low-density a-InGaZnO4 model with ρ = 5.24 g·cm⁻³, Ga atom (bonded to 4 O at 1.82 to 1.87 Å), defect-free, quenched sample 1 by r2SCAN (remark: such values missed their lab check; a learned potential made the glass) => ⁷¹Ga quadrupole coupling constant (C_Q) 12.7 MHz, quadrupolar asymmetry parameter η_Q 0.79